- NbZr2Se3Te2S (Cm): r²SCAN+D3(BJ) mean Nb-site bond distance (CN = 6) 2.688 angstrom